First-principles data

[r²SCAN] filled skutterudite ThFe4P12: magnetic moment = 0.00 μB per atom
[r2SCAN+rVV10] RbYO2 (space group #194): magnetic moment = 0.00 μB per atom
[r²SCAN] SrBi7Cu7RuO8Se8 (space group #6) (remark: the magnetic order is undecided): magnetic moment = 0.12 μB per atom
[r2SCAN+U] Y4MnFe7O20 (space group #3) (remark: the magnetic order is undecided): magnetic moment = 0.03 μB per atom
[r²SCAN] Th5N6H2 (space group #166): magnetic moment = 0.00 μB per atom
[r²SCAN] SrPt2Si2 (space group #129): magnetic moment = 0.00 μB per atom
[r2SCAN+rVV10] ordered Rb0.5Li0.5MgI3 (space group #162): magnetic moment = 0.00 μB per atom
[r2SCAN+U] Li2MnHfO4 (space group I-4m2): magnetic moment = 0.00 μB per atom
[r2SCAN+rVV10] CaTiTeO6 (space group #149): magnetic moment = 0.00 μB per atom
[r²SCAN] Mo4NiGe3 (space group #140): magnetic moment = 0.00 μB per atom
[r2SCAN+rVV10] TiTe4 (space group #124): magnetic moment = 0.00 μB per atom
[HSE] Ca7PbCu8O16 (space group #123): magnetic moment = 0.00 μB per atom
[r²SCAN] HfSi8N12 (space group P21/m): magnetic moment = 0.00 μB per atom
[r²SCAN] TiTa2Nb2Ni14Te (space group I-4m2): magnetic moment = 0.00 μB per atom
[r²SCAN] V3WO10 (space group #6) (remark: the magnetic order is undecided): magnetic moment = 0.00 μB per atom
[r²SCAN] Y2Ta2WGe4 (space group #14): magnetic moment = 0.00 μB per atom
[r²SCAN] TiWMn2Fe2Si2 (space group #122): magnetic moment = 0.00 μB per atom
[r²SCAN] W2IrN (space group #187): magnetic moment = 0.00 μB per atom
[r2SCANh] La16In14HfRuO48 (space group P-1): magnetic moment = 0.00 μB per atom
[r²SCAN] RbGaF3 (space group #225): magnetic moment = 0.00 μB per atom
[rev-vdW-DF2] β-As2Te3 (space group R-3m): magnetic moment = 0.00 μB per atom
[r²SCAN] AgAl12O18 (space group #10): magnetic moment = 0.00 μB per atom
[r²SCAN] Ti2TaB4 (space group #44): magnetic moment = 0.00 μB per atom
[r²SCAN] ordered DyIn0.25Ga0.75O3 (space group #206) (remark: 4f moments left out): magnetic moment = 0.00 μB per atom
[r²SCAN] K3SrY2Sc6Ni6Bi7Se3 (space group #160): magnetic moment = 0.00 μB per atom
[r²SCAN] Sc2WN4 (space group #227): magnetic moment = 0.00 μB per atom
[B3LYP] Ca27SiC26Se9 (space group #156): magnetic moment = 0.00 μB per atom
[r2SCAN+rVV10] SrAl2Te4 (space group #125): magnetic moment = 0.00 μB per atom
[r²SCAN] CdV2O5 (space group #63): magnetic moment = 0.00 μB per atom
[r2SCAN+rVV10] Cs6TaO4 (space group #20) (remark: the magnetic order is undecided): magnetic moment = 0.06 μB per atom
[r²SCAN] Ba3Si2Se2 (space group #11): magnetic moment = 0.00 μB per atom
[r2SCAN+rVV10] cadmium tetrabromoaluminate (CdAl2Br8) (space group #7): magnetic moment = 0.00 μB per atom